Relaxed structures from a DFT study of interstitial H near the interface of pseudomorphic Al0.5Ga0.5N on GaN(0001)

They can include metastable forms and reference structures, such as a clean host or a free molecule. Learned potentials proposed many of the starting structures, and made any amorphous part.

A periodic cell (Al40Ga120HN160, net moment 1 μB), relaxed in r2SCAN:
321
Lattice="12.7344 0 0 0 11.0283 0 0 0 25.6158" pbc="T T T"
N 0 1.84 0.727
N 3.18 1.838 0.682
N 6.367 1.84 0.727
N 9.547 1.838 0.68
N 1.589 4.595 0.682
N 4.776 4.597 0.727
N 7.956 4.595 0.681
N 11.143 4.597 0.727
N 3.184 7.354 0.728
N 6.364 7.353 0.681
N 9.551 7.354 0.726
N 12.731 7.352 0.681
N 1.592 10.111 0.727
N 4.772 10.109 0.681
N 7.959 10.111 0.726
N 11.139 10.109 0.68
Ga 4.768 0.917 1.342
Ga 11.135 0.916 1.341
Ga 3.177 3.674 1.342
Ga 9.544 3.674 1.341
Ga 1.585 6.431 1.342
Ga 7.952 6.431 1.341
Ga 6.361 9.188 1.341
Ga 12.727 9.188 1.341
Ga 1.595 0.923 1.354
Ga 7.963 0.923 1.353
Ga 0.004 3.68 1.353
Ga 6.372 3.68 1.354
Ga 4.78 6.437 1.354
Ga 11.146 6.437 1.353
Ga 3.188 9.194 1.354
Ga 9.555 9.194 1.353
N 1.593 0.92 3.304
N 4.773 0.918 3.296
N 7.96 0.92 3.303
N 11.14 0.918 3.295
N 0.001 3.677 3.303
N 3.181 3.675 3.296
N 6.368 3.677 3.304
N 9.548 3.675 3.295
N 1.589 6.432 3.296
N 4.777 6.434 3.303
N 7.957 6.432 3.295
N 11.143 6.434 3.303
N 3.185 9.192 3.304
N 6.365 9.189 3.296
N 9.552 9.191 3.302
N 12.732 9.189 3.296
Ga 3.184 1.839 3.938
Ga 6.366 1.838 3.934
Ga 9.551 1.839 3.937
Ga 12.732 1.838 3.934
Ga 1.592 4.596 3.937
Ga 4.774 4.595 3.934
Ga 7.96 4.596 3.937
Ga 11.141 4.595 3.933
Ga 0 7.353 3.937
Ga 3.182 7.352 3.933
Ga 6.368 7.353 3.937
Ga 9.549 7.352 3.933
Ga 1.59 10.109 3.934
Ga 4.776 10.11 3.937
Ga 7.958 10.109 3.933
Ga 11.142 10.11 3.937
N -0.001 1.837 5.89
N 3.183 1.838 5.893
N 6.367 1.837 5.89
N 9.551 1.838 5.891
N 1.592 4.595 5.892
N 4.775 4.594 5.89
N 7.96 4.595 5.891
N 11.142 4.595 5.889
N -0.001 7.352 5.891
N 3.183 7.351 5.889
N 6.367 7.352 5.891
N 9.55 7.352 5.889
N 1.591 10.108 5.89
N 4.776 10.109 5.892
N 7.959 10.108 5.889
N 11.142 10.109 5.891
Ga 1.591 0.918 6.524
Ga 4.776 0.918 6.524
Ga 7.959 0.918 6.523
Ga 11.142 0.918 6.523
Ga 3.184 3.676 6.524
Ga 6.367 3.676 6.522
Ga 9.551 3.676 6.524
Ga 12.733 3.676 6.523
Ga 1.591 6.433 6.523
Ga 4.775 6.433 6.523
Ga 7.959 6.433 6.524
Ga 11.142 6.432 6.524
Ga -0.001 9.189 6.523
Ga 3.183 9.189 6.522
Ga 6.368 9.189 6.523
Ga 9.55 9.189 6.524
N 1.591 0.917 8.485
N 4.777 0.918 8.483
N 7.961 0.917 8.482
N 11.143 0.917 8.48
N -0.001 3.675 8.483
N 3.184 3.675 8.483
N 6.369 3.676 8.482
N 9.552 3.675 8.481
N 1.592 6.433 8.481
N 4.776 6.433 8.482
N 7.96 6.432 8.481
N 11.142 6.431 8.484
N -0.001 9.188 8.48
N 3.184 9.188 8.482
N 6.369 9.188 8.48
N 9.551 9.188 8.483
Ga 3.185 1.837 9.109
Ga 6.37 1.837 9.108
Ga 9.553 1.838 9.11
Ga 12.731 1.837 9.11
Ga 1.591 4.596 9.108
Ga 4.777 4.595 9.109
Ga 7.962 4.595 9.11
Ga 11.142 4.593 9.114
Ga 3.183 7.349 9.112
Ga 0 7.351 9.111
Ga 6.37 7.351 9.11
Ga 9.55 7.35 9.114
Ga 1.59 10.104 9.109
Ga 4.777 10.105 9.106
Ga 7.959 10.107 9.113
Ga 11.143 10.108 9.111
N 3.187 1.836 11.077
N 6.37 1.837 11.074
N 9.554 1.839 11.071
N 12.729 1.836 11.075
N 1.592 4.596 11.07
N 4.777 4.595 11.074
N 7.964 4.596 11.071
N 11.141 4.591 11.078
N 3.181 7.348 11.077
N 9.549 7.349 11.077
N 0.001 7.351 11.072
N 6.371 7.352 11.071
N 1.587 10.1 11.072
N 4.778 10.103 11.068
N 7.957 10.106 11.077
N 11.144 10.108 11.072
Ga 1.584 0.91 11.679
Ga 4.785 0.91 11.682
Ga 7.965 0.917 11.694
Ga 11.139 0.915 11.706
Ga 0.001 3.675 11.698
Ga 3.183 3.683 11.69
Ga 6.373 3.678 11.693
Ga 9.55 3.674 11.709
Ga 1.589 6.433 11.706
Ga 4.779 6.435 11.695
Ga 7.959 6.431 11.709
Ga 11.143 6.431 11.699
Ga 3.184 9.188 11.694
Ga 6.368 9.186 11.706
Ga 9.552 9.188 11.698
Ga 12.729 9.185 11.707
N 1.623 0.927 13.643
N 4.764 0.891 13.671
N 7.995 0.936 13.657
N 11.112 0.898 13.683
N 0.038 3.69 13.664
N 3.16 3.655 13.672
N 6.403 3.695 13.657
N 9.523 3.657 13.683
N 1.563 6.414 13.684
N 7.929 6.414 13.683
N 11.175 6.448 13.659
N 4.809 6.452 13.658
N 3.215 9.207 13.658
N 6.337 9.171 13.683
N 9.582 9.207 13.659
N 12.701 9.168 13.683
Al 3.208 1.818 14.133
Al 1.597 4.599 14.248
Al 4.777 10.101 14.244
Ga 6.381 1.843 14.251
Al 9.553 1.839 14.255
Ga 12.73 1.831 14.259
Ga 4.784 4.599 14.256
Al 7.965 4.597 14.257
Ga 11.146 4.594 14.269
Al 12.732 7.348 14.255
Ga 3.187 7.351 14.267
Al 6.372 7.352 14.254
Ga 9.554 7.351 14.269
Ga 1.589 10.1 14.261
Ga 7.962 10.109 14.266
Al 11.14 10.105 14.258
H 2.174 2.436 15.813
N 3.008 1.883 16.092
N 0.032 1.845 16.238
N 9.513 1.823 16.155
N 6.384 1.866 16.225
N 1.574 4.566 16.162
N 4.83 4.635 16.229
N 7.93 4.579 16.157
N 11.177 4.608 16.235
N 6.338 7.345 16.155
N 12.696 7.323 16.155
N 3.215 7.368 16.235
N 9.58 7.37 16.234
N 1.608 10.097 16.233
N 4.723 10.106 16.151
N 7.983 10.133 16.233
N 11.104 10.088 16.158
Ga 4.856 0.869 16.831
Al 7.971 0.924 16.796
Ga 11.118 0.91 16.802
Al 6.386 3.693 16.802
Ga 9.545 3.674 16.803
Al 12.732 3.678 16.808
Ga 1.576 6.438 16.803
Ga 7.955 6.433 16.802
Al 11.141 6.431 16.798
Al 4.792 6.46 16.799
Al 3.177 9.183 16.802
Ga 6.367 9.185 16.801
Al 9.55 9.191 16.797
Ga 12.705 9.164 16.804
Al 1.516 0.83 16.852
Ga 3.228 3.81 16.878
N 1.619 0.929 18.71
N 4.726 0.91 18.747
N 7.985 0.945 18.688
N 0.036 3.695 18.697
N 6.401 3.701 18.693
N 4.81 6.457 18.693
N 11.174 6.453 18.692
N 3.213 9.21 18.693
N 9.58 9.213 18.691
N 11.104 0.901 18.762
N 3.156 3.667 18.787
N 9.517 3.659 18.763
N 1.557 6.414 18.763
N 7.923 6.418 18.762
N 6.327 9.179 18.759
N 12.696 9.169 18.764
Al 3.165 1.838 19.344
Al 9.541 1.838 19.335
Ga 12.727 1.845 19.348
Ga 6.379 1.855 19.344
Al 1.575 4.6 19.35
Al 7.957 4.598 19.336
Ga 11.145 4.602 19.339
Al 12.723 7.347 19.338
Ga 3.189 7.354 19.34
Al 6.363 7.355 19.336
Ga 9.556 7.359 19.336
Al 4.761 10.1 19.34
Ga 7.963 10.117 19.336
Al 11.131 10.106 19.336
Ga 4.8 4.614 19.361
Ga 1.592 10.096 19.354
N 3.144 1.819 21.225
N 9.51 1.818 21.223
N 1.553 4.576 21.231
N 7.92 4.576 21.224
N 6.328 7.336 21.224
N 12.696 7.331 21.226
N 4.734 10.094 21.223
N 11.103 10.089 21.224
N 0.027 1.857 21.299
N 6.392 1.858 21.294
N 4.807 4.617 21.306
N 11.171 4.614 21.296
N 3.213 7.372 21.296
N 9.579 7.372 21.294
N 1.619 10.126 21.302
N 7.986 10.13 21.292
Al 1.591 0.922 21.874
Ga 4.762 0.916 21.875
Al 7.961 0.923 21.87
Ga 11.127 0.913 21.871
Al 0 3.68 21.875
Ga 3.171 3.674 21.875
Al 6.373 3.682 21.876
Ga 9.539 3.672 21.87
Ga 1.579 6.431 21.874
Al 4.779 6.442 21.876
Ga 7.948 6.431 21.869
Al 11.143 6.437 21.87
Al 3.185 9.193 21.874
Ga 6.356 9.188 21.869
Al 9.552 9.194 21.869
Ga 12.718 9.184 21.873
N 1.626 0.941 23.761
N 4.738 0.901 23.824
N 7.992 0.942 23.759
N 11.105 0.9 23.823
N 0.034 3.698 23.762
N 3.147 3.657 23.825
N 6.402 3.698 23.762
N 9.514 3.657 23.823
N 1.556 6.415 23.825
N 7.922 6.415 23.822
N 4.81 6.456 23.763
N 11.176 6.455 23.76
N 3.218 9.212 23.762
N 6.33 9.172 23.822
N 9.584 9.213 23.759
N 12.697 9.171 23.825
Ga 0.002 1.842 24.398
Al 3.178 1.837 24.406
Ga 6.371 1.842 24.399
Al 9.545 1.838 24.403
Al 1.586 4.595 24.405
Ga 4.779 4.6 24.398
Al 7.955 4.595 24.404
Ga 11.145 4.6 24.397
Ga 3.187 7.357 24.399
Al 6.363 7.352 24.404
Ga 9.554 7.357 24.395
Al 12.728 7.351 24.405
Ga 1.594 10.113 24.397
Al 4.77 10.108 24.405
Ga 7.962 10.114 24.396
Al 11.136 10.108 24.404

A periodic cell (Al40Ga120HN160, charge -1), relaxed in r2SCAN:
321
Lattice="12.7344 0 0 0 11.0283 0 0 0 25.6158" pbc="T T T"
N 0.001 1.84 0.724
N 3.182 1.838 0.679
N 6.37 1.84 0.726
N 9.548 1.838 0.681
N 1.59 4.595 0.679
N 4.778 4.597 0.725
N 7.957 4.596 0.682
N 11.144 4.597 0.725
N 3.186 7.354 0.727
N 6.366 7.353 0.68
N 9.552 7.355 0.726
N 12.732 7.352 0.682
N 1.593 10.111 0.725
N 4.774 10.109 0.681
N 7.961 10.111 0.725
N 11.14 10.109 0.681
Ga 1.597 0.923 1.343
Ga 4.77 0.917 1.332
Ga 7.964 0.923 1.346
Ga 11.137 0.917 1.332
Ga 0.005 3.68 1.343
Ga 3.178 3.674 1.331
Ga 6.372 3.68 1.345
Ga 9.546 3.674 1.333
Ga 1.587 6.43 1.333
Ga 4.781 6.437 1.345
Ga 7.954 6.431 1.334
Ga 11.147 6.437 1.345
Ga 3.189 9.194 1.345
Ga 6.362 9.188 1.333
Ga 9.556 9.194 1.346
Ga 12.729 9.188 1.332
N 1.593 0.921 3.299
N 4.774 0.919 3.292
N 7.961 0.921 3.301
N 11.14 0.919 3.292
N 0.002 3.678 3.299
N 3.182 3.676 3.292
N 6.369 3.678 3.3
N 9.549 3.676 3.293
N 1.59 6.433 3.292
N 4.778 6.435 3.3
N 7.957 6.433 3.293
N 11.144 6.435 3.3
N 3.186 9.192 3.3
N 6.365 9.19 3.293
N 9.552 9.192 3.301
N 12.732 9.19 3.292
Ga -0.001 1.839 3.927
Ga 3.184 1.84 3.93
Ga 6.366 1.839 3.928
Ga 9.552 1.84 3.931
Ga 1.593 4.596 3.931
Ga 4.774 4.596 3.928
Ga 7.96 4.597 3.932
Ga 11.142 4.596 3.928
Ga 0.001 7.354 3.931
Ga 3.183 7.353 3.927
Ga 6.368 7.354 3.933
Ga 9.55 7.352 3.929
Ga 1.591 10.11 3.926
Ga 4.776 10.111 3.931
Ga 7.958 10.109 3.929
Ga 11.143 10.111 3.931
N -0.001 1.839 5.883
N 3.184 1.839 5.885
N 6.367 1.839 5.884
N 9.55 1.839 5.886
N 1.592 4.596 5.886
N 4.776 4.596 5.884
N 7.959 4.597 5.886
N 11.142 4.596 5.884
N 0 7.353 5.886
N 3.184 7.353 5.884
N 6.368 7.353 5.887
N 9.55 7.352 5.885
N 1.591 10.11 5.882
N 4.776 10.11 5.886
N 7.959 10.109 5.885
N 11.142 10.11 5.886
Ga 1.591 0.919 6.52
Ga 4.776 0.92 6.521
Ga 7.958 0.919 6.522
Ga 11.142 0.92 6.521
Ga -0.001 3.677 6.521
Ga 3.184 3.678 6.521
Ga 6.367 3.677 6.522
Ga 9.551 3.678 6.522
Ga 1.592 6.435 6.522
Ga 4.775 6.434 6.522
Ga 7.959 6.434 6.525
Ga 11.142 6.434 6.522
Ga 0 9.191 6.52
Ga 3.183 9.191 6.52
Ga 6.368 9.191 6.523
Ga 9.55 9.19 6.523
N 1.591 0.919 8.473
N 4.777 0.919 8.473
N 7.958 0.918 8.476
N 11.14 0.919 8.473
N 3.185 3.678 8.472
N 6.368 3.678 8.476
N 9.55 3.678 8.474
N 12.733 3.678 8.474
N 1.592 6.437 8.474
N 4.776 6.434 8.476
N 7.959 6.433 8.478
N 11.141 6.434 8.476
N 0 9.191 8.471
N 3.183 9.191 8.473
N 6.368 9.189 8.476
N 9.549 9.188 8.478
Ga 3.185 1.84 9.109
Ga 6.367 1.839 9.114
Ga 9.55 1.841 9.112
Ga 12.732 1.838 9.112
Ga 1.593 4.598 9.11
Ga 4.775 4.596 9.116
Ga 7.96 4.595 9.118
Ga 11.14 4.596 9.116
Ga -0.001 7.355 9.113
Ga 3.184 7.354 9.116
Ga 6.368 7.352 9.117
Ga 9.55 7.35 9.12
Ga 1.59 10.109 9.113
Ga 4.776 10.109 9.112
Ga 7.957 10.108 9.117
Ga 11.143 10.108 9.111
N 3.188 1.84 11.056
N 6.368 1.84 11.066
N 9.548 1.843 11.06
N 12.728 1.836 11.062
N 1.594 4.601 11.057
N 4.776 4.596 11.067
N 7.962 4.595 11.07
N 11.138 4.596 11.067
N 9.549 7.347 11.075
N 3.185 7.356 11.068
N 6.37 7.351 11.069
N 12.732 7.358 11.062
N 1.589 10.107 11.064
N 4.778 10.107 11.06
N 7.956 10.107 11.071
N 11.143 10.105 11.059
Ga 1.592 0.92 11.696
Ga 4.778 0.916 11.703
Ga 7.959 0.92 11.704
Ga 11.133 0.914 11.702
Ga 0.001 3.678 11.697
Ga 3.183 3.677 11.708
Ga 6.367 3.678 11.711
Ga 9.552 3.676 11.722
Ga 1.59 6.441 11.705
Ga 4.774 6.433 11.711
Ga 7.957 6.43 11.72
Ga 11.146 6.431 11.713
Ga 0 9.193 11.72
Ga 3.182 9.196 11.71
Ga 6.364 9.187 11.717
Ga 9.552 9.188 11.706
N 1.623 0.945 13.634
N 0.036 3.695 13.635
N 4.759 0.893 13.652
N 7.988 0.934 13.651
N 11.09 0.889 13.65
N 3.153 3.661 13.659
N 6.396 3.696 13.659
N 9.526 3.659 13.684
N 1.561 6.438 13.655
N 7.928 6.41 13.682
N 11.18 6.448 13.662
N 4.803 6.45 13.659
N 3.212 9.22 13.657
N 6.337 9.166 13.678
N 9.579 9.2 13.654
N 12.705 9.184 13.68
Al 3.198 1.834 14.238
Ga 12.717 1.83 14.247
Al 1.594 4.616 14.239
Ga 6.367 1.838 14.277
Al 9.547 1.836 14.262
Ga 4.764 4.59 14.301
Al 7.962 4.59 14.272
Ga 11.166 4.586 14.307
Al 6.365 7.346 14.269
Ga 9.556 7.344 14.283
Al 0.003 7.363 14.268
Ga 3.182 7.364 14.28
Ga 1.593 10.138 14.305
Al 4.777 10.111 14.264
Ga 7.96 10.107 14.278
Al 11.138 10.108 14.262
N 3.226 1.785 16.096
N 1.566 4.667 16.097
N 9.498 1.817 16.154
N 12.669 1.803 16.158
N 6.408 1.854 16.233
N 4.787 4.604 16.25
N 7.932 4.569 16.164
N 6.335 7.324 16.162
N 3.219 7.398 16.236
N 9.584 7.353 16.239
N 12.699 7.36 16.161
N 4.755 10.084 16.157
N 7.988 10.119 16.236
N 11.093 10.074 16.155
N 11.217 4.59 16.257
N 1.622 10.184 16.256
Ga 4.781 0.91 16.793
Al 7.961 0.92 16.8
Ga 11.107 0.899 16.788
Al 1.589 1.08 16.842
Al 0.137 3.598 16.842
Ga 3.079 3.619 16.831
Al 6.359 3.68 16.8
Ga 9.571 3.67 16.803
Al 4.769 6.427 16.8
Ga 7.952 6.417 16.805
Al 11.166 6.418 16.802
Ga 1.585 6.455 16.793
Ga 0.003 9.217 16.804
Al 3.179 9.224 16.802
Ga 6.358 9.176 16.804
Al 9.555 9.178 16.8
H 1.568 2.746 17.421
N 7.992 0.939 18.697
N 6.408 3.697 18.698
N 4.816 6.46 18.698
N 11.172 6.458 18.7
N 3.222 9.207 18.701
N 9.583 9.211 18.697
N 1.626 0.898 18.756
N 4.742 0.902 18.765
N 11.108 0.899 18.762
N 3.187 3.679 18.817
N 9.512 3.656 18.769
N 12.733 3.718 18.756
N 1.56 6.415 18.765
N 7.926 6.415 18.769
N 6.336 9.174 18.768
N 12.697 9.166 18.77
Ga 0.012 1.846 19.341
Al 3.174 1.841 19.343
Ga 6.371 1.844 19.33
Al 9.548 1.836 19.329
Al 1.589 4.588 19.342
Ga 4.795 4.607 19.34
Al 7.955 4.59 19.33
Ga 11.135 4.606 19.344
Al 12.728 7.347 19.329
Ga 3.192 7.354 19.329
Al 6.363 7.352 19.331
Ga 9.558 7.358 19.331
Ga 1.597 10.098 19.344
Al 4.768 10.109 19.331
Ga 7.966 10.115 19.33
Al 11.139 10.108 19.329
N 3.151 1.817 21.241
N 9.514 1.818 21.228
N 1.557 4.579 21.241
N 7.924 4.576 21.229
N 6.333 7.335 21.229
N 12.697 7.33 21.229
N 4.74 10.089 21.229
N 11.106 10.089 21.228
N 0.027 1.855 21.312
N 6.399 1.858 21.299
N 4.817 4.62 21.313
N 11.162 4.619 21.316
N 3.217 7.369 21.3
N 9.58 7.373 21.299
N 1.622 10.115 21.316
N 7.99 10.129 21.298
Al 1.595 0.917 21.861
Ga 4.768 0.915 21.863
Al 7.963 0.923 21.862
Ga 11.133 0.914 21.863
Al 0 3.681 21.861
Ga 3.18 3.675 21.859
Al 6.374 3.68 21.867
Ga 9.54 3.672 21.865
Ga 1.583 6.43 21.863
Al 4.782 6.438 21.867
Ga 7.95 6.429 21.86
Al 11.144 6.438 21.868
Al 3.189 9.19 21.867
Ga 6.359 9.187 21.86
Al 9.554 9.195 21.862
Ga 12.724 9.182 21.864
N 1.628 0.94 23.763
N 4.743 0.899 23.827
N 7.995 0.941 23.761
N 11.106 0.899 23.827
N 0.035 3.699 23.763
N 3.151 3.658 23.826
N 6.405 3.697 23.765
N 9.514 3.656 23.829
N 1.557 6.417 23.828
N 7.925 6.414 23.825
N 4.813 6.457 23.765
N 11.178 6.458 23.766
N 3.222 9.211 23.765
N 6.334 9.171 23.825
N 9.586 9.212 23.761
N 12.697 9.17 23.828
Ga 0.005 1.842 24.383
Al 3.181 1.838 24.392
Ga 6.373 1.841 24.388
Al 9.547 1.837 24.396
Al 1.589 4.595 24.393
Ga 4.781 4.599 24.385
Al 7.957 4.594 24.397
Ga 11.147 4.599 24.385
Ga 3.189 7.356 24.389
Al 6.365 7.352 24.396
Ga 9.555 7.357 24.387
Al 12.732 7.352 24.398
Ga 1.597 10.112 24.384
Al 4.774 10.108 24.396
Ga 7.964 10.114 24.386
Al 11.139 10.108 24.396

A periodic cell (Al40Ga120HN160, charge -1), relaxed in r2SCAN:
321
Lattice="12.7344 0 0 0 11.0283 0 0 0 25.6158" pbc="T T T"
N 3.178 1.838 0.678
N 6.366 1.84 0.725
N 9.546 1.838 0.681
N 12.732 1.84 0.725
N 1.586 4.595 0.679
N 4.774 4.597 0.725
N 7.954 4.595 0.68
N 11.14 4.597 0.726
N 3.182 7.354 0.725
N 6.362 7.352 0.68
N 9.549 7.354 0.726
N 12.729 7.352 0.68
N 1.59 10.111 0.724
N 4.77 10.109 0.679
N 7.957 10.111 0.725
N 11.137 10.109 0.68
Ga 1.593 0.923 1.347
Ga 4.766 0.917 1.334
Ga 7.961 0.923 1.348
Ga 11.134 0.917 1.336
Ga 0.001 3.68 1.347
Ga 3.175 3.674 1.334
Ga 6.369 3.68 1.347
Ga 9.542 3.674 1.337
Ga 1.583 6.431 1.335
Ga 4.777 6.437 1.347
Ga 7.95 6.431 1.336
Ga 11.144 6.437 1.349
Ga 3.185 9.194 1.347
Ga 6.358 9.188 1.335
Ga 9.552 9.194 1.348
Ga 12.725 9.188 1.335
N 1.589 0.921 3.299
N 4.77 0.919 3.292
N 7.957 0.92 3.3
N 11.136 0.918 3.293
N 3.178 3.676 3.291
N 6.366 3.678 3.3
N 9.545 3.676 3.294
N 12.731 3.678 3.3
N 1.585 6.433 3.292
N 4.773 6.435 3.3
N 7.954 6.433 3.294
N 11.14 6.435 3.302
N 3.181 9.191 3.3
N 6.362 9.19 3.292
N 9.549 9.191 3.301
N 12.728 9.189 3.293
Ga 3.18 1.839 3.933
Ga 6.363 1.839 3.931
Ga 9.548 1.84 3.935
Ga 12.729 1.838 3.931
Ga 1.589 4.596 3.933
Ga 4.77 4.595 3.929
Ga 7.956 4.597 3.936
Ga 11.137 4.596 3.933
Ga 3.179 7.352 3.931
Ga 6.364 7.353 3.935
Ga 9.546 7.353 3.934
Ga 12.731 7.353 3.935
Ga 1.586 10.109 3.93
Ga 4.772 10.11 3.933
Ga 7.954 10.109 3.931
Ga 11.139 10.11 3.935
N 3.179 1.839 5.885
N 6.364 1.839 5.885
N 9.547 1.84 5.887
N 12.728 1.839 5.885
N 1.587 4.595 5.885
N 4.771 4.595 5.883
N 7.956 4.598 5.889
N 11.137 4.597 5.887
N 3.179 7.35 5.886
N 6.364 7.352 5.887
N 9.546 7.353 5.89
N 12.729 7.352 5.888
N 1.586 10.108 5.884
N 4.772 10.109 5.885
N 7.955 10.108 5.885
N 11.137 10.109 5.888
Ga 1.586 0.919 6.522
Ga 4.772 0.92 6.522
Ga 7.956 0.918 6.524
Ga 11.137 0.918 6.525
Ga 3.179 3.677 6.524
Ga 6.362 3.679 6.524
Ga 9.546 3.678 6.528
Ga 12.729 3.678 6.525
Ga 1.586 6.432 6.526
Ga 4.772 6.432 6.526
Ga 7.954 6.436 6.531
Ga 11.137 6.435 6.53
Ga 3.178 9.189 6.523
Ga 6.364 9.19 6.526
Ga 9.545 9.191 6.531
Ga 12.729 9.19 6.526
N 1.584 0.919 8.472
N 4.774 0.92 8.469
N 7.958 0.916 8.475
N 11.134 0.917 8.474
N 3.179 3.678 8.472
N 6.363 3.682 8.475
N 9.546 3.678 8.479
N 12.728 3.68 8.476
N 1.583 6.429 8.476
N 4.774 6.429 8.478
N 7.953 6.437 8.482
N 11.136 6.436 8.484
N 3.177 9.186 8.473
N 6.363 9.189 8.475
N 9.544 9.192 8.485
N 12.726 9.188 8.475
Ga 3.18 1.839 9.11
Ga 6.368 1.842 9.106
Ga 9.547 1.839 9.118
Ga 12.723 1.84 9.109
Ga 1.59 4.592 9.124
Ga 4.767 4.591 9.126
Ga 7.955 4.599 9.12
Ga 11.137 4.597 9.123
Ga 3.177 7.343 9.112
Ga 6.36 7.356 9.127
Ga 9.544 7.354 9.126
Ga 12.732 7.354 9.125
Ga 1.584 10.107 9.114
Ga 4.771 10.109 9.111
Ga 7.949 10.108 9.128
Ga 11.14 10.109 9.124
N 3.181 1.833 11.05
N 6.381 1.849 11.046
N 9.549 1.843 11.068
N 12.712 1.844 11.052
N 1.593 4.585 11.074
N 4.764 4.583 11.079
N 7.958 4.606 11.071
N 11.134 4.6 11.077
N 3.175 7.329 11.055
N 0 7.355 11.075
N 6.358 7.359 11.078
N 9.543 7.356 11.08
N 1.582 10.105 11.058
N 4.768 10.111 11.051
N 7.943 10.107 11.082
N 11.141 10.11 11.075
Ga 1.576 0.925 11.682
Ga 4.788 0.929 11.687
Ga 7.957 0.923 11.707
Ga 11.136 0.919 11.718
Ga 3.177 3.649 11.747
Ga 6.367 3.678 11.707
Ga 9.543 3.679 11.719
Ga 12.729 3.675 11.708
Ga 1.587 6.421 11.722
Ga 4.768 6.425 11.713
Ga 7.947 6.442 11.724
Ga 11.14 6.441 11.713
Ga 0.004 9.194 11.742
Ga 3.178 9.172 11.683
Ga 6.338 9.2 11.749
Ga 9.543 9.197 11.716
N 1.543 0.971 13.596
N 4.837 0.956 13.603
N 3.202 9.119 13.598
N 8.006 0.94 13.657
N 11.095 0.903 13.682
N 3.147 3.602 13.706
N 0.013 3.703 13.66
N 6.411 3.712 13.657
N 9.515 3.667 13.685
N 1.549 6.387 13.685
N 4.806 6.424 13.663
N 7.92 6.433 13.688
N 11.168 6.462 13.664
N 6.285 9.196 13.707
N 9.571 9.218 13.666
N 12.713 9.18 13.697
Al 3.188 1.679 14.308
Al 9.549 1.841 14.266
Ga 12.714 1.846 14.266
Ga 6.391 1.855 14.261
Al 1.596 4.564 14.268
Ga 4.761 4.564 14.278
Al 7.955 4.612 14.266
Ga 11.14 4.607 14.278
Ga 3.179 7.324 14.265
Al 0.006 7.362 14.266
Al 6.343 7.371 14.268
Ga 9.546 7.366 14.279
Ga 7.926 10.112 14.277
Al 11.149 10.109 14.265
Ga 1.682 10.161 14.301
Al 4.638 10.194 14.309
H 3.214 0.018 14.891
N 9.515 1.821 16.165
N 0.027 1.855 16.236
N 3.147 1.863 16.224
N 6.395 1.858 16.235
N 1.551 4.582 16.169
N 4.806 4.619 16.243
N 7.925 4.577 16.164
N 11.167 4.612 16.241
N 6.336 7.33 16.168
N 12.692 7.329 16.165
N 3.209 7.371 16.237
N 9.577 7.371 16.242
N 4.777 10.068 16.225
N 7.992 10.129 16.242
N 11.101 10.091 16.165
N 1.586 10.108 16.285
Al 1.598 0.919 16.81
Ga 4.758 0.912 16.813
Al 7.957 0.922 16.798
Ga 11.134 0.914 16.802
Al 0.003 3.678 16.8
Ga 3.174 3.69 16.817
Al 6.366 3.678 16.798
Ga 9.539 3.671 16.803
Ga 1.579 6.433 16.801
Al 4.778 6.44 16.798
Ga 7.947 6.428 16.804
Al 11.143 6.435 16.8
Al 3.184 9.199 16.81
Ga 6.372 9.18 16.817
Al 9.551 9.197 16.799
Ga 12.712 9.18 16.811
N 1.62 0.941 18.711
N 7.991 0.94 18.699
N 0.031 3.697 18.7
N 6.4 3.698 18.699
N 4.809 6.457 18.7
N 11.173 6.452 18.699
N 3.214 9.208 18.711
N 9.583 9.211 18.7
N 4.744 0.904 18.782
N 11.106 0.901 18.769
N 3.149 3.672 18.787
N 9.515 3.657 18.768
N 1.554 6.418 18.77
N 7.925 6.413 18.77
N 6.344 9.167 18.787
N 12.689 9.167 18.782
Ga 0.003 1.843 19.335
Al 3.176 1.842 19.331
Ga 6.372 1.844 19.334
Al 9.543 1.835 19.331
Al 1.583 4.598 19.337
Ga 4.781 4.604 19.336
Al 7.952 4.592 19.332
Ga 11.146 4.599 19.332
Al 6.362 7.349 19.338
Al 12.724 7.35 19.336
Ga 3.187 7.356 19.334
Ga 9.555 7.358 19.332
Ga 1.591 10.111 19.331
Al 4.772 10.106 19.331
Ga 7.966 10.115 19.337
Al 11.133 10.107 19.336
N 3.144 1.819 21.23
N 9.512 1.819 21.228
N 1.55 4.577 21.233
N 7.921 4.575 21.228
N 6.329 7.33 21.233
N 12.694 7.331 21.232
N 4.738 10.089 21.23
N 11.102 10.091 21.232
N 0.026 1.858 21.301
N 6.397 1.858 21.302
N 4.806 4.615 21.303
N 11.17 4.614 21.299
N 3.212 7.369 21.302
N 9.579 7.372 21.299
N 1.618 10.127 21.301
N 7.989 10.13 21.304
Al 1.593 0.922 21.862
Ga 4.763 0.915 21.859
Al 7.961 0.923 21.866
Ga 11.13 0.915 21.864
Al 0 3.68 21.866
Ga 3.171 3.673 21.86
Al 6.369 3.68 21.866
Ga 9.539 3.671 21.862
Ga 1.579 6.429 21.865
Al 4.777 6.436 21.867
Ga 7.948 6.428 21.864
Al 11.143 6.436 21.865
Al 3.184 9.194 21.862
Ga 6.356 9.186 21.861
Al 9.552 9.194 21.867
Ga 12.722 9.186 21.862
N 1.624 0.941 23.76
N 4.738 0.9 23.823
N 7.992 0.941 23.763
N 11.104 0.9 23.825
N 0.032 3.698 23.762
N 3.146 3.658 23.824
N 6.401 3.698 23.762
N 9.513 3.657 23.824
N 1.554 6.415 23.826
N 7.922 6.414 23.825
N 4.808 6.455 23.764
N 11.175 6.454 23.762
N 3.216 9.212 23.761
N 6.33 9.171 23.824
N 9.584 9.211 23.763
N 12.696 9.171 23.825
Ga 0.002 1.841 24.388
Al 3.178 1.837 24.395
Ga 6.369 1.842 24.388
Al 9.545 1.838 24.398
Al 1.586 4.595 24.396
Ga 4.777 4.599 24.388
Al 7.953 4.594 24.398
Ga 11.144 4.599 24.389
Ga 3.185 7.357 24.389
Al 6.362 7.352 24.397
Ga 9.552 7.356 24.39
Al 12.728 7.352 24.397
Ga 1.593 10.113 24.387
Al 4.769 10.109 24.395
Ga 7.96 10.113 24.388
Al 11.137 10.108 24.397
